polar orthorhombic (Pca21) Hf0.5Zr0.5O2 with Sc on 6.25% of the cation sites and compensating vacancies on 1.56% of the O sites, clamped to the polar phase's (001) plane at -1% biaxial strain, in its own lowest orientation, one quasi-random Hf15Zr15Sc2O63 cell / PBEsol (remark: not checked against measurements) / energy relative to the polar Pca21 film 0.0 meV per formula unit
titanium-doped Hf₀.₅Zr₀.₅O₂ in the polar Pca2_1 phase, Ti on 6.25% of cation sites, polar-phase (001) in-plane lattice, ε∥ = +1%, this phase in its lowest-energy epitaxial orientation, single quasirandom Hf₁₅Zr₁₅Ti₂O₆₄ supercell / LDA (remark: not checked against measurements) / energy relative to the polar Pca21 film -4.3 meV per formula unit
Ba:ZrO₂ in the antipolar Pbca phase, 3.12 cation% Ba, with compensating V_O on 1.56% of O sites, polar-phase (111) in-plane lattice, ε∥ = -1%, this phase in its lowest-energy epitaxial orientation, single quasirandom Zr₃₁BaO₆₃ supercell / HSE06 on r²SCAN+rVV10 geometries (remark: not checked against measurements) / energy relative to the polar Pca21 film -14.6 meV per formula unit
P42/nmc-phase Hf₀.₅Zr₀.₅O₂ (tetragonal), polar-phase (001) in-plane lattice, ε∥ = -1%, this phase in its lowest-energy epitaxial orientation, single quasirandom Hf₁₆Zr₁₆O₆₄ supercell / PBEsol (remark: the same calculation in r2SCAN+rVV10 missed its lab check) / energy relative to the polar Pca21 film 50.4 meV per formula unit
Hf₀.₅Zr₀.₅O₂ in the tetragonal P42/nmc phase with 6.25% silicon substitution on the cation sublattice, polar-phase (111) in-plane lattice, ε∥ = -2%, this phase in its lowest-energy epitaxial orientation, single quasirandom Hf₁₅Zr₁₅Si₂O₆₄ supercell / r2SCAN (remark: the same calculation in r2SCAN+rVV10 missed its lab check; the tetragonal cell is distorted, and is tetragonal only on average) / energy relative to the polar Pca21 film -61.3 meV per formula unit
Sr:ZrO₂ in the antipolar Pbca phase, 3.12 cation% Sr, with compensating V_O on 1.56% of O sites, polar-phase (001) in-plane lattice, ε∥ = +3%, this phase in its lowest-energy epitaxial orientation, single quasirandom Zr₃₁SrO₆₃ supercell / HSE06 on r²SCAN+rVV10 geometries (remark: not checked against measurements) / energy relative to the polar Pca21 film -18.5 meV per formula unit
cerium-doped HfO₂, orthorhombic, space group Pbcn (No. 60), 6.25% cation-site doping, polar-phase (001) in-plane lattice, ε∥ = +2%, this phase in its lowest-energy epitaxial orientation, single quasirandom Hf₃₀Ce₂O₆₄ supercell / HSE06 on r²SCAN+rVV10 geometries (remark: not checked against measurements) / energy relative to the polar Pca21 film 48.8 meV per formula unit
polar orthorhombic (Pca21) ZrO2 with Y on 6.25% of the cation sites and compensating vacancies on 1.56% of the O sites, clamped to the polar phase's (001) plane at -1% biaxial strain, in its own lowest orientation, one quasi-random Zr30Y2O63 cell / PBEsol (remark: not checked against measurements) / energy relative to the polar Pca21 film 0.0 meV per formula unit
HfO₂:Mg (3.12 cat%) in the monoclinic P21/c phase with compensating V_O on 1.56% of sites, polar-phase (111) in-plane lattice, ε∥ = -2%, this phase in its lowest-energy epitaxial orientation, single quasirandom Hf₃₁MgO₆₃ supercell / LDA (remark: not checked against measurements; the monoclinic phase is strongly distorted) / energy relative to the polar Pca21 film 19.6 meV per formula unit
antipolar orthorhombic (Pbca) ZrO2 with Mg on 3.12% of the cation sites and compensating vacancies on 1.56% of the O sites, clamped to the polar phase's (111) plane at -2% biaxial strain, in its own lowest orientation, one quasi-random Zr31MgO63 cell / PBEsol (remark: not checked against measurements) / energy relative to the polar Pca21 film -14.8 meV per formula unit
cerium-doped Hf₀.₅Zr₀.₅O₂, orthorhombic, space group Pbcn (No. 60), 6.25% cation-site doping, polar-phase (111) in-plane lattice, ε∥ = +2%, this phase in its lowest-energy epitaxial orientation, single quasirandom Hf₁₅Zr₁₅Ce₂O₆₄ supercell / PBEsol (remark: not checked against measurements) / energy relative to the polar Pca21 film 59.2 meV per formula unit
Hf₀.₅Zr₀.₅O₂ in the tetragonal P42/nmc phase with 6.25% germanium substitution on the cation sublattice, polar-phase (001) in-plane lattice, ε∥ = 0%, this phase in its lowest-energy epitaxial orientation, single quasirandom Hf₁₅Zr₁₅Ge₂O₆₄ supercell / r2SCAN (remark: the same calculation in r2SCAN+rVV10 missed its lab check; the tetragonal cell is distorted, and is tetragonal only on average) / energy relative to the polar Pca21 film 4.5 meV per formula unit